r²SCAN predicts that YPt5Si (space group P4/mmm, #123) has an absorption cross section per unit volume of a small sphere in water from 400 to 700 nm of 9.4 μm²/μm³ and an absorption cross section per unit volume of a small sphere in water from 700 to 1350 nm of 3.8 μm²/μm³.